Within LDA, the (110) surface of PdAuIn2 (P4/mmm) (4.7 Å film) is found to have a computed band-gap energy of 0.00 eV.
Within r2SCAN, gallium substituting for aluminum (Ga_Al) (4-fold site) in In₄Al₂N₅As (Cm, monoclinic) (1 of 6 replaced) is found to have a lattice parameter a of 13.39 angstrom, a b-axis length of 3.442 angstrom, a c-axis lattice parameter of 8.351 angstrom, a ⟨dNN⟩ (dopant site, 4-fold coordination) of 1.992 angstrom and a volume change per atom of 0.512 %.
Within r2SCAN+rVV10, silicon substituting for ruthenium (Si_Ru) in L12 NbRu₃ (1 of 24 replaced) is found to have a DOS within ~0.4 eV of EF of 0.971 states/eV per atom.
Within HSE06, ZrRh₅In₄ (P4/mmm, tetragonal) (remark: doubtful: it includes the strain energy of another functional's geometry) is found to have an E_f of -0.76 eV atom⁻¹.
Within HSE12s, Mo3B2 (P4/mbm) is found to have a DOS within ~0.4 eV of EF of 0.395 states/eV per atom.
Sn₂Ge₉Si (Cm, monoclinic) was studied in r2SCAN, where its lattice parameter a equals 21.37 angstrom, its b-axis length equals 4.103 angstrom and its c-axis lattice parameter equals 7.126 angstrom.
Within r2SCAN, a neutral molybdenum-site vacancy (V_Mo) (site 3 of 3) in Mo₃Co₂PtAl₂ (Pm, monoclinic) (32-atom supercell) is found to have a spin polarization P close to the Fermi level of -9.96 % and a maximum local spin moment of 1.958 μ_B.
Within HSE06, a neutral interstitial copper atom (Cuᵢ) in Ca₂PdH₄ (I4/mmm, tetragonal) (35-atom supercell) (remark: doubtful) is found to have a computed largest energy gap near the Fermi level of 0.373 eV.
Within PBEsol, Ni₄Au₂CuAgPb₈ (C2/m, monoclinic) is found to have a compression modulus of 84 GPa.
Within PBEsol, a neutral interstitial hydrogen atom (Hᵢ) in HgGaAlS₃Se (P1, triclinic) (pure-element reservoirs, 35-atom supercell) is found to have a defect formation energy of 1.28 eV.
Within OFR2, V₅Ru₆Si (Cmmm, orthorhombic) is found to have a DOS within ~0.4 eV of EF of 1.056 states/eV per atom.
The (1 1 0) face of B₂PAs (I4̄2d, tetragonal) (6.6 Å thick layer) was studied in HISS, where its ionization potential (IP) equals 6.39 eV.
Within PET-OMat-S (machine-learned potential), Y₂CoGa₂ (C2/m, monoclinic) is found to have a shear modulus (VRH average) of 29.01 GPa, a Hill Young's modulus EH of 77.42 GPa, a Voigt-Reuss-Hill Poisson ratio ν_VRH of 0.334, an aggregate compressional wave velocity VP of 4.376 km s⁻¹, a S-wave velocity of the polycrystalline material of 2.183 km s⁻¹ and a Debye temperature from elastic wave velocities of 266.3 K.
The (10-11) surface of AlB2-type MgB2 (P6/mmm) (10.6 Å film) was studied in PBEsol, where its electron work function equals 3.61 eV.
Within PET-OMAD-S+D3(BJ) (machine-learned potential), In₆Al₂Sb₃P₃As₂ (Cm, monoclinic) is found to have a shear modulus (VRH average) of 23.27 GPa, a Hill Young's modulus EH of 61.56 GPa, a maximum zone-centre vibrational frequency of the computational cell of 368.9 cm-1, a formation energy referenced to the Amm2 phases of In₃AlP₃As and In₃AlSb₃As of 33.32 meV/atom, a Voigt-Reuss-Hill Poisson ratio ν_VRH of 0.323 and an empirically predicted hardness HV of 3.514 GPa.
Within HSE06, a neutral O vacancy (site 5 of 5) in HfZrO4 (I41md) (48-atom cell) is found to have a computed largest energy gap near the Fermi level of 3.401 eV and a computed HOMO-LUMO gap of 2.137 eV.